According to harmonic transition-state theory on rev-vdW-DF2, the reaction Ru(PhEt)(chd)* → Ru(chd)* + PhEt* on Ru(0001) precovered with 0.6 PhEt per nm² (1.59 nm² cell, PhEt: ethylbenzene, chd: 1,3-cyclohexadiene) (remark: this method missed its lab check on clean surfaces' barriers; DFT didn't follow the whole path; may be too fast, as any rise to the separated fragments isn't counted) has a log10 of the forward rate constant in s⁻¹ at 200 °C of 2.7, a log10 of the forward rate constant in s⁻¹ at 300 °C of 4.4 and a log10 of the forward rate constant in s⁻¹ at 400 °C of 5.6. According to harmonic transition-state theory on optB88-vdW//rev-vdW-DF2, detachment of CH₃NCH₂ from surface-bound Mo(CH₃NCH₂), with both CH₃NCH₂ and Mo staying adsorbed, on Mo(111) (remark: the same calculation in rev-vdW-DF2 missed its lab check on barriers) has a log10 of the forward rate constant in s⁻¹ at 200 °C of 6.5, a log10 of the forward rate constant in s⁻¹ at 300 °C of 7.7, a log10 of the forward rate constant in s⁻¹ at 400 °C of 8.5 and a log₁₀(k_−1/s⁻¹), reverse step, per site with θ = 1 for each reacting adsorbate, T = 300 °C of 7.0. At the harmonic transition-state theory on optB88-vdW//rev-vdW-DF2 level, the reaction Rh(Cp)* + O* → Rh* + cyclo[CH(O)CHCHCHCH]* on Rh(111) (remark: the same calculation in rev-vdW-DF2 missed its lab check on barriers; the saddle is only one stage's, and another may be higher; DFT didn't follow the whole path) shows a log10 of the forward rate constant in s⁻¹ at 200 °C, per site at unit coverages of -11.0, a log10 of the forward rate constant in s⁻¹ at 300 °C, per site at unit coverages of -7.0, a log10 of the forward rate constant in s⁻¹ at 400 °C, per site at unit coverages of -4.2 and a log₁₀(k_−1/s⁻¹), reverse step, per site with θ = 1 for each reacting adsorbate, T = 300 °C of 3.9.